First-principles data

With r²SCAN+rVV10, we obtain for Sc3BO6 (Cmc21) an incompressibility of 184 GPa.
Calculations on MgP4O6Cl10 (P-1) with r²SCAN+rVV10 yield an incompressibility of 10 GPa.
Calculations on barium gallium fluoride (BaGaF5) (P212121) with r²SCAN+rVV10 yield an incompressibility of 57 GPa.
Calculations on strontium indium germanide (Sr2InGe3) (Pnma) with r2SCAN yield an incompressibility of 45 GPa.
With r²SCAN+rVV10, we obtain for P4O6 (I-43m) an incompressibility of 6 GPa.
Calculations on Fe2Al3Si (Fd-3m) with r2SCAN yield an incompressibility of 136 GPa.
With r²SCAN+rVV10, we obtain for Y2Zn15Ga2 (R-3m) an incompressibility of 97 GPa.
With r²SCAN+rVV10, we obtain for lutetium hafnium oxide (Lu4Hf3O12) (P-1) an incompressibility of 190 GPa.
Calculations on Ca5Au2Sb (I4/mcm) with r²SCAN+rVV10 yield an incompressibility of 41 GPa.
With r2SCAN, we obtain for the Th-Zn-In compound Th2Zn2In (Cmmm) an incompressibility of 78 GPa.
With r²SCAN+rVV10, we obtain for Ag16Sn7TaTe8S16 (P1) an incompressibility of 37 GPa.
Calculations on CuSbTe (C2/m) with r²SCAN+rVV10 yield an incompressibility of 26 GPa.
Calculations on the Pd-Au-In compound Pd2Au3In3 (P4/mmm) with r²SCAN+rVV10 yield an incompressibility of 138 GPa.
Calculations on AgIrS2 (P21/m) with r²SCAN+rVV10 yield an incompressibility of 113 GPa.
Calculations on yttrium bismuth telluride (Y5BiTe5) (Cm) with r²SCAN+rVV10 yield an incompressibility of 51 GPa.
Calculations on Sr2SiSe4 (Ama2) with r²SCAN+rVV10 yield an incompressibility of 35 GPa.